Relaxed structures from a DFT study of the gas-phase ligand exchange MoOF4 + Al(N(CH3)2)3 → MoO(N(CH3)2)F3 + Al(N(CH3)2)2F

They can include metastable forms and fragments. Learned potentials proposed many of the starting structures.

The products' complex (1 Al, 6 C, 4 F, 18 H, 1 Mo, 3 N and 1 O atoms, singlet), relaxed in ωB97X-D3(BJ):
34
pbc="F F F"
Mo -1.475 -1.048 -1.563
F 2.333 0.454 -0.536
F -2.737 -0.078 -2.505
F -0.317 -1.096 -2.99
F -2.255 -0.619 0.06
O -1.959 -2.631 -1.615
Al 0.772 0.311 0.071
C 1.283 -2.257 -1.072
H 2.124 -2.445 -0.388
H 0.901 -3.22 -1.447
H 1.657 -1.662 -1.91
N 0.22 -1.526 -0.339
C -0.138 -2.315 0.861
H -0.51 -3.311 0.57
H -0.907 -1.804 1.448
H 0.753 -2.433 1.496
C -0.533 0.769 2.628
H -0.762 1.78 3.022
H -1.419 0.425 2.076
H -0.415 0.103 3.508
N 0.647 0.77 1.793
C 1.823 1.211 2.521
H 2.709 1.207 1.869
H 2.038 0.556 3.39
H 1.7 2.24 2.916
C -1.404 2.021 -0.657
H -2.183 2.256 -1.403
H -1.896 1.668 0.256
H -0.865 2.952 -0.413
N -0.471 1.008 -1.183
C 0.191 1.564 -2.381
H -0.54 1.718 -3.193
H 0.656 2.536 -2.144
H 0.981 0.896 -2.741

An intermediate (1 Al, 6 C, 4 F, 18 H, 1 Mo, 3 N and 1 O atoms, singlet), relaxed in ωB97X-D3(BJ):
34
pbc="F F F"
Mo -1.089 0.864 -2.591
F -1.95 2.439 -2.997
F -0.884 1.81 -0.582
F 0.554 1.67 -2.794
F -2.584 0.189 -1.763
O -1.115 -0.034 -3.964
Al -0.096 0.524 0.337
C 2.5 1.726 0.146
H 2.778 2.658 0.678
H 2.089 2.029 -0.829
H 3.443 1.169 -0.041
N 1.541 0.951 0.903
C 1.994 0.691 2.255
H 1.213 0.183 2.839
H 2.903 0.056 2.277
H 2.244 1.63 2.789
C 1.343 -0.807 -1.851
H 1.929 0.11 -1.945
H 1.84 -1.457 -1.115
H 1.318 -1.321 -2.827
N -0.033 -0.516 -1.382
C -0.745 -1.811 -1.239
H -0.833 -2.313 -2.217
H -0.171 -2.461 -0.561
H -1.738 -1.661 -0.807
C -2.637 0.132 1.595
H -2.843 1.055 1.032
H -3.335 -0.647 1.22
H -2.901 0.32 2.655
N -1.252 -0.262 1.449
C -0.94 -1.47 2.177
H -1.565 -2.33 1.853
H -1.097 -1.355 3.269
H 0.115 -1.761 2.032

The reactants' complex (1 Al, 6 C, 4 F, 18 H, 1 Mo, 3 N and 1 O atoms, singlet), relaxed in ωB97X-D3(BJ):
34
pbc="F F F"
Mo -1.133 -0.311 -2.508
F -0.858 1.472 -2.883
F -1.216 -2.136 -2.304
F 0.19 -0.667 -3.781
F -2.544 -0.312 -3.682
O -1.807 -0.013 -0.946
Al -0.395 0.141 0.331
C -0.348 3.019 0.251
H -1.182 3.656 0.605
H 0.579 3.621 0.339
H -0.526 2.83 -0.818
N -0.276 1.783 1.002
C -0.218 2.014 2.433
H 0.7 2.561 2.728
H -0.234 1.061 2.983
H -1.081 2.613 2.785
C 1.367 -1.502 -1.201
H 2.219 -1.423 -0.507
H 0.695 -2.283 -0.83
H 1.742 -1.785 -2.197
N 0.666 -0.197 -1.262
C 1.636 0.833 -1.68
H 1.169 1.823 -1.697
H 2.032 0.609 -2.682
H 2.472 0.858 -0.962
C 0.615 -1.595 2.302
H 1.172 -2.506 1.995
H 1.342 -0.766 2.345
H 0.259 -1.768 3.338
N -0.472 -1.286 1.397
C -1.436 -2.359 1.297
H -0.978 -3.304 0.936
H -1.906 -2.581 2.276
H -2.245 -2.098 0.597
